Calculations on a 2D In2S3 monolayer of the α-In2Se3 structure type (at +4% biaxial strain, in a form that is polar, but stacked as AbBaC, on the polar form's lattice) with r²SCAN+rVV10 (remark: not checked against measurements) yield an energy relative to the polar phase of 2.99 meV per 5-atom cell.